Relaxed structures from a DFT study of CH3CCHCCH adsorbed on Al-terminated NiAl(100)

They can include metastable forms and reference structures, such as a clean host or a free molecule. Learned potentials proposed many of the starting structures, and made any amorphous part.

A slab (Al48C5H5Ni36), relaxed in rev-vdW-DF2 with the first 48 atoms held:
94
Lattice="10.3862 0 0 -3.9947 9.5872 0 0 0 25" pbc="T T F"
Al 1.997 0.4 6
Al 5.992 1.198 6
Al -0.399 1.997 6
Al 3.595 2.796 6
Al 7.59 3.595 6
Al 1.198 4.394 6
Al 5.193 5.193 6
Al -1.198 5.992 6
Al 2.796 6.791 6
Al 6.791 7.59 6
Al 0.399 8.389 6
Al 4.394 9.188 6
Ni 0 0 7.44
Ni 3.995 0.799 7.44
Ni 7.989 1.598 7.44
Ni 1.598 2.397 7.44
Ni 5.593 3.196 7.44
Ni -0.799 3.995 7.44
Ni 3.196 4.794 7.44
Ni 7.19 5.593 7.44
Ni 0.799 6.392 7.44
Ni 4.794 7.19 7.44
Ni -1.598 7.989 7.44
Ni 2.397 8.788 7.44
Al 1.997 0.4 8.881
Al 5.992 1.198 8.881
Al -0.399 1.997 8.881
Al 3.595 2.796 8.881
Al 7.59 3.595 8.881
Al 1.198 4.394 8.881
Al 5.193 5.193 8.881
Al -1.198 5.992 8.881
Al 2.796 6.791 8.881
Al 6.791 7.59 8.881
Al 0.399 8.389 8.881
Al 4.394 9.188 8.881
Ni 0 0 10.321
Ni 3.995 0.799 10.321
Ni 7.989 1.598 10.321
Ni 1.598 2.397 10.321
Ni 5.593 3.196 10.321
Ni -0.799 3.995 10.321
Ni 3.196 4.794 10.321
Ni 7.19 5.593 10.321
Ni 0.799 6.392 10.321
Ni 4.794 7.19 10.321
Ni -1.598 7.989 10.321
Ni 2.397 8.788 10.321
Al 1.969 0.369 11.731
Al 3.616 2.826 11.722
Al 6.066 1.21 11.793
Al -0.465 1.993 11.796
Al 7.586 3.579 11.807
Al 1.175 4.453 11.785
Al 5.181 5.176 11.775
Al -1.188 5.989 11.797
Al 2.792 6.789 11.804
Al 6.803 7.611 11.772
Al 0.426 8.327 11.775
Al 4.392 9.203 11.806
Ni 4.026 0.777 12.953
Ni 1.577 2.417 12.993
Ni 7.154 5.608 13.194
Ni 4.836 7.174 13.213
Ni 10.328 0.068 13.33
Ni 5.594 3.134 13.323
Ni -0.797 3.984 13.269
Ni 3.142 4.786 13.298
Ni -1.507 7.986 13.28
Ni 2.374 8.802 13.255
Ni 8.011 1.611 13.52
Ni 0.803 6.405 13.466
Al 2.005 0.409 14.463
Al 3.52 2.714 14.485
Al 5.171 5.166 14.608
Al -1.257 5.981 14.648
Al 6.824 7.61 14.584
Al 7.583 3.666 14.668
Al 1.212 4.32 14.728
Al 2.853 6.814 14.664
Al 4.368 9.123 14.674
Al 5.869 1.169 14.759
Al -0.217 2.058 14.801
Al 0.405 8.5 14.781
C 3.049 1.214 15.944
C 4.389 0.535 16.12
C 1.068 2.886 16.263
C 2.414 2.295 16.583
H 4.74 0.455 17.164
H -0.527 3.983 17.302
H 2.902 2.753 17.466
C 0.395 3.424 17.533
H 1.059 4.108 18.093
H 0.119 2.606 18.222

A slab (Al48C5H5Ni36), relaxed in rev-vdW-DF2 with the first 48 atoms held:
94
Lattice="10.3862 0 0 -3.9947 9.5872 0 0 0 25" pbc="T T F"
Al 1.997 0.4 6
Al 5.992 1.198 6
Al -0.399 1.997 6
Al 3.595 2.796 6
Al 7.59 3.595 6
Al 1.198 4.394 6
Al 5.193 5.193 6
Al -1.198 5.992 6
Al 2.796 6.791 6
Al 6.791 7.59 6
Al 0.399 8.389 6
Al 4.394 9.188 6
Ni 0 0 7.44
Ni 3.995 0.799 7.44
Ni 7.989 1.598 7.44
Ni 1.598 2.397 7.44
Ni 5.593 3.196 7.44
Ni -0.799 3.995 7.44
Ni 3.196 4.794 7.44
Ni 7.19 5.593 7.44
Ni 0.799 6.392 7.44
Ni 4.794 7.19 7.44
Ni -1.598 7.989 7.44
Ni 2.397 8.788 7.44
Al 1.997 0.4 8.881
Al 5.992 1.198 8.881
Al -0.399 1.997 8.881
Al 3.595 2.796 8.881
Al 7.59 3.595 8.881
Al 1.198 4.394 8.881
Al 5.193 5.193 8.881
Al -1.198 5.992 8.881
Al 2.796 6.791 8.881
Al 6.791 7.59 8.881
Al 0.399 8.389 8.881
Al 4.394 9.188 8.881
Ni 0 0 10.321
Ni 3.995 0.799 10.321
Ni 7.989 1.598 10.321
Ni 1.598 2.397 10.321
Ni 5.593 3.196 10.321
Ni -0.799 3.995 10.321
Ni 3.196 4.794 10.321
Ni 7.19 5.593 10.321
Ni 0.799 6.392 10.321
Ni 4.794 7.19 10.321
Ni -1.598 7.989 10.321
Ni 2.397 8.788 10.321
Al 2.803 6.805 11.72
Al 2.024 0.423 11.826
Al 5.979 1.202 11.783
Al -0.361 2.003 11.773
Al 3.603 2.734 11.804
Al 7.592 3.6 11.779
Al 1.189 4.37 11.75
Al 5.213 5.189 11.751
Al -1.268 5.992 11.757
Al 6.805 7.587 11.8
Al 0.375 8.453 11.788
Al 4.407 9.168 11.762
Ni 0.727 6.407 13.013
Ni 3.22 4.773 13.058
Ni 8.053 1.588 13.171
Ni 5.573 3.179 13.236
Ni 2.376 8.812 13.183
Ni -3.991 9.585 13.212
Ni -0.784 3.998 13.286
Ni 7.103 5.563 13.319
Ni 4.814 7.12 13.339
Ni -1.545 8.052 13.343
Ni 1.655 2.483 13.379
Ni 4.036 0.738 13.587
Al 2.765 6.792 14.443
Al -1.243 5.985 14.55
Al 6.109 1.201 14.645
Al -0.382 1.998 14.617
Al 7.596 3.553 14.605
Al 1.218 4.548 14.609
Al 6.798 7.606 14.646
Al 4.393 9.18 14.591
Al 1.932 0.428 14.692
Al 5.094 5.111 14.714
Al 3.612 2.876 14.779
Al 0.512 8.166 14.825
C 2.006 5.707 16.09
C 1.599 7.096 16.208
C 4.009 4.112 16.388
C 3.155 5.182 16.781
H 2.097 7.658 17.023
H 5.763 3.002 17.103
C 4.91 3.579 17.496
H 3.44 5.708 17.713
H 5.317 4.391 18.125
H 4.344 2.902 18.16

A slab (Al48C5H5Ni36), relaxed in rev-vdW-DF2 with the first 48 atoms held:
94
Lattice="10.3862 0 0 -3.9947 9.5872 0 0 0 25" pbc="T T F"
Al 1.997 0.4 6
Al 5.992 1.198 6
Al -0.399 1.997 6
Al 3.595 2.796 6
Al 7.59 3.595 6
Al 1.198 4.394 6
Al 5.193 5.193 6
Al -1.198 5.992 6
Al 2.796 6.791 6
Al 6.791 7.59 6
Al 0.399 8.389 6
Al 4.394 9.188 6
Ni 0 0 7.44
Ni 3.995 0.799 7.44
Ni 7.989 1.598 7.44
Ni 1.598 2.397 7.44
Ni 5.593 3.196 7.44
Ni -0.799 3.995 7.44
Ni 3.196 4.794 7.44
Ni 7.19 5.593 7.44
Ni 0.799 6.392 7.44
Ni 4.794 7.19 7.44
Ni -1.598 7.989 7.44
Ni 2.397 8.788 7.44
Al 1.997 0.4 8.881
Al 5.992 1.198 8.881
Al -0.399 1.997 8.881
Al 3.595 2.796 8.881
Al 7.59 3.595 8.881
Al 1.198 4.394 8.881
Al 5.193 5.193 8.881
Al -1.198 5.992 8.881
Al 2.796 6.791 8.881
Al 6.791 7.59 8.881
Al 0.399 8.389 8.881
Al 4.394 9.188 8.881
Ni 0 0 10.321
Ni 3.995 0.799 10.321
Ni 7.989 1.598 10.321
Ni 1.598 2.397 10.321
Ni 5.593 3.196 10.321
Ni -0.799 3.995 10.321
Ni 3.196 4.794 10.321
Ni 7.19 5.593 10.321
Ni 0.799 6.392 10.321
Ni 4.794 7.19 10.321
Ni -1.598 7.989 10.321
Ni 2.397 8.788 10.321
Al -0.422 2.041 11.738
Al 5.207 5.155 11.748
Al 6.808 7.58 11.723
Al 4.366 9.194 11.741
Al 2.026 0.414 11.757
Al 5.94 1.169 11.795
Al 3.579 2.775 11.816
Al 7.585 3.591 11.789
Al 1.218 4.393 11.789
Al -1.159 6.018 11.78
Al 2.786 6.785 11.757
Al 0.415 8.404 11.825
Ni -0.01 0.037 13.017
Ni 4.803 7.159 13.098
Ni -0.776 4.054 13.208
Ni -1.621 8.033 13.21
Ni 7.892 1.553 13.293
Ni 1.559 2.333 13.305
Ni 5.577 3.147 13.255
Ni 3.223 4.843 13.273
Ni 7.241 5.623 13.297
Ni 2.488 8.713 13.325
Ni 0.962 6.393 13.38
Ni 3.73 0.791 13.535
Al -0.48 2.043 14.521
Al 6.749 7.604 14.507
Al 5.899 1.127 14.602
Al 7.596 3.599 14.61
Al 1.207 4.35 14.628
Al 5.233 5.183 14.565
Al -1.137 6.04 14.611
Al 0.39 8.366 14.634
Al 4.523 9.191 14.588
Al 3.558 2.871 14.676
Al 1.683 0.286 14.829
Al 2.962 6.822 14.8
C 5.605 8.503 16.162
C -3.398 8.812 16.276
C 3.754 6.863 16.679
C 4.884 7.576 17.029
H -2.868 8.377 17.145
H 2.873 5.004 17.393
C 3.083 6.031 17.742
H 2.1 6.465 17.999
H 5.299 7.423 18.042
H 3.678 5.966 18.669

A slab (Al48C5H5Ni36), relaxed in rev-vdW-DF2 with the first 48 atoms held:
94
Lattice="10.3862 0 0 -3.9947 9.5872 0 0 0 25" pbc="T T F"
Al 1.997 0.4 6
Al 5.992 1.198 6
Al -0.399 1.997 6
Al 3.595 2.796 6
Al 7.59 3.595 6
Al 1.198 4.394 6
Al 5.193 5.193 6
Al -1.198 5.992 6
Al 2.796 6.791 6
Al 6.791 7.59 6
Al 0.399 8.389 6
Al 4.394 9.188 6
Ni 0 0 7.44
Ni 3.995 0.799 7.44
Ni 7.989 1.598 7.44
Ni 1.598 2.397 7.44
Ni 5.593 3.196 7.44
Ni -0.799 3.995 7.44
Ni 3.196 4.794 7.44
Ni 7.19 5.593 7.44
Ni 0.799 6.392 7.44
Ni 4.794 7.19 7.44
Ni -1.598 7.989 7.44
Ni 2.397 8.788 7.44
Al 1.997 0.4 8.881
Al 5.992 1.198 8.881
Al -0.399 1.997 8.881
Al 3.595 2.796 8.881
Al 7.59 3.595 8.881
Al 1.198 4.394 8.881
Al 5.193 5.193 8.881
Al -1.198 5.992 8.881
Al 2.796 6.791 8.881
Al 6.791 7.59 8.881
Al 0.399 8.389 8.881
Al 4.394 9.188 8.881
Ni 0 0 10.321
Ni 3.995 0.799 10.321
Ni 7.989 1.598 10.321
Ni 1.598 2.397 10.321
Ni 5.593 3.196 10.321
Ni -0.799 3.995 10.321
Ni 3.196 4.794 10.321
Ni 7.19 5.593 10.321
Ni 0.799 6.392 10.321
Ni 4.794 7.19 10.321
Ni -1.598 7.989 10.321
Ni 2.397 8.788 10.321
Al 1.997 0.422 11.738
Al 6.771 7.577 11.748
Al 5.994 1.186 11.792
Al -0.423 2.043 11.788
Al 3.602 2.774 11.761
Al 7.619 3.61 11.811
Al 1.192 4.397 11.78
Al 5.234 5.198 11.763
Al -1.184 5.934 11.789
Al 2.802 6.798 11.777
Al 0.419 8.398 11.756
Al 4.337 9.187 11.772
Ni -1.585 7.972 13.007
Ni 10.335 0.02 13.095
Ni 1.57 2.416 13.22
Ni 5.607 3.181 13.187
Ni 3.281 4.787 13.174
Ni 0.774 6.415 13.207
Ni 3.959 0.724 13.344
Ni 7.998 1.637 13.335
Ni 7.263 5.677 13.321
Ni 4.805 7.179 13.287
Ni 2.312 8.763 13.321
Ni -0.752 3.929 13.521
Al 1.933 0.429 14.565
Al 5.965 1.21 14.64
Al 3.614 2.8 14.576
Al 1.308 4.447 14.606
Al 5.24 5.175 14.605
Al 2.791 6.752 14.616
Al 6.793 7.696 14.616
Al 4.344 9.163 14.582
Al 7.538 3.627 14.669
Al -0.354 1.804 14.786
Al -1.16 6.02 14.772
Al 0.301 8.317 14.761
C -2.313 8.405 15.968
C -1.081 7.543 16.118
C 0.731 1.194 16.425
C 1.523 0.045 16.709
H 1.027 3.291 16.98
H -0.727 7.404 17.155
C 0.845 2.3 17.448
H 2.233 0.173 17.549
H -0.104 2.408 18
H 1.65 2.127 18.183
